Calculated properties

| Crystal | Space group | System | Method | Remark | Result |
|---|---|---|---|---|---|
| orthorhombic Ba6Au3AsP2 | No. 71 | - | LDA | doubtful: it includes the strain energy of another functional's geometry | mixing energy relative to Ba2AuP and Ba2AuAs in the Fm-3m structure -0.386 meV per atom |
| α-ThSi2-type LaGe2 | - | Ge-site Al, 1/20 substitution | LDA | - | electronic DOS in a window of about ±0.4 eV centered on the Fermi energy 0.408 states/eV per atom |